formula & space group & theory & remark & energy of mixing from LiCu3 and AlCu3 in the Pm-3m structure [meV/atom] \\
\hline
Li3AlCu12 & Im-3m & AM05 & doubtful: it includes the strain energy of another functional's geometry & -6.062 \\